crystal; space group; system; method; remark; result
PbTi2O5; Pmmn; (100) surface, 9.3 Å film; HSE06; -; surface energy γ 0.72 J m⁻²
Zn5Te2SSe2; P1; -; GGA-PBEsol; -; mean atomic volume 23.7 Å^3/atom
Sr4Ca6Pd3Ir; P1; -; GGA-PBEsol; -; formation enthalpy -0.37 eV per atom
Co6Fe2Sc5Zr3; C2; -; GGA-PBEsol; doubtful: it relaxed to a cell whose proportions differ from the given one's by over 8%; formation enthalpy -0.33 eV per atom
InB5P3As3; Cm; neutral B vacancy (site 2 of 5), cell size N_atoms = 36; GGA-PBEsol; -; electronic density of states near the Fermi level (within about 0.4 eV) 0.100 states/eV per atom
Pb3Mg4Ba4Ge; I4mm; -; r²SCAN; -; formation enthalpy -0.64 eV per atom
Ca2Rh4InSb3; P-4m2; -; GGA-PBEsol; -; electronic density of states near the Fermi level (within about 0.4 eV) 0.574 states/eV per atom
CoNb3C4; Pm-3m; -; GGA-PBEsol; -; mean atomic volume 10.5 Å^3/atom
Mg2SrAs2 (11-20); P-3m1; 8.8 Å thick; LDA; -; ionisation energy 4.47 eV
CaZnF5; C2/c; Cd substituting for Zn, 1 in 4; r²SCAN; -; electronic density of states near the Fermi level (within about 0.4 eV) 0.540 states/eV per atom
In2PdPtBa (100); P4/nmm; 9.5 Å thick; HSE06; doubtful: the cells may differ in a second way, such as a distortion that only some of them made, so their differences needn't come from the stated change; electronic density of states near the Fermi level (within about 0.2 eV) 0.439 states/eV per atom
Zr4Zn3Al; P4/mmm; (110) surface, 6.5 Å film; HSE06; -; work function φ 3.86 eV
NiO2F (110); C2221; 11.9 Å thick; HSE06; doubtful: the cells may be in different spin or electronic states, so their differences needn't come from the stated change; total magnetic moment per atom 0.25 μ_B/atom
NiRh3La2; R-3m; -; HISS; -; electronic density of states near the Fermi level (within about 0.4 eV) 0.447 states/eV per atom
MgZn7S7Se; P3m1; Br substituting for S (site 6 of 7), 1 in 21; r²SCAN; -; substitution energy E_sub 2.33 eV
Pb2InGa3O8; R-3m; -; HSE06; -; formation enthalpy -1.54 eV per atom